| Compound | System | Theory | Remark | Chain tilt angle from the surface normal [deg] |
|---|---|---|---|---|
| bare (110) surface of RuAl | ordered monolayer of the phosphonic acid C18H39O3P (R-PO(OH)2 → RPO3H* + ½ H2, R = octadecyl), 3.99 molecules per nm², 1 per cell | rev-vdW-DF2 | this kind of calculation missed its lab check; r2SCAN+rVV10's magnetism here may be an artefact; such tilts were far too large | 45 |
| bare Ni(111) surface | ordered monolayer of the alcohol C8H18O (R-OH → RO* + ½ H2, R = octyl), 3.85 molecules per nm², 1 per cell | rev-vdW-DF2 | this kind of calculation missed its lab check; such tilts were far too large | 48 |
| bare Pt(111) | ordered monolayer of the carboxylic acid C13H10O2 (R-COOH → RCOO* + ½ H2, R = biphenyl-4-yl), 3.75 molecules per nm², 1 per cell | rev-vdW-DF2 | this kind of calculation missed its lab check; such tilts were far too large | 30 |
| bare Rh(111) surface | ordered monolayer of the sulfonic acid C4H10O3S (R-SO3H → RSO3* + ½ H2, R = butyl), 4.02 molecules per nm², 1 per cell | rev-vdW-DF2 | this kind of calculation missed its lab check; such tilts were far too large | 44 |